Ba2NbO2F3 (I-4m2, no. 119), wavelength: 633, thickness: 10
functional: r²SCAN+rVV10
smallest principal value of ħω_p: 0.16 eV
energy width ΔE of the transparent range above the lowest plasmon resonance: 0.00 eV
633 nm reflectivity: 25 %
quasi-static Q_LSPR (−ε1/ε2) at 633 nm: 0.00
CIE L*: 54
redness (a*): 1

Li7Pd2 (P-3m1, no. 164)
functional: GGA-PBEsol
phonon-limited resistivity along the most conductive direction at 300 K: 12.09 micro-ohm cm
electrical resistivity anisotropy ratio (max/min): 1.20
phonon-limited electrical resistivity at 77 K from the Ziman formula: 2.09 micro-ohm cm
temperature coefficient of the phonon-limited resistivity at 300 K: 0.38 % per K
τ_Drude(300 K): 14.5 fs
PBEsol plasma energy: 4.98 eV